amorphous InGaZnO4 of low density (4.75 g/cm³), In atom (bonded to 5 O; to 4 O without the defect; 3.30 Å from the defect) at an O vacancy (charge +2; the missing O was bonded to 1 In, 1 Ga and 1 Zn; nearest metals Zn at 2.3 Å, In at 3.3 Å, Ga at 3.3 Å and In at 3.6 Å) by LAK on r2SCAN geometries (remark: such values missed their lab check, which had only other elements; a learned potential made the glass) => ¹¹⁵In C_Q -294 MHz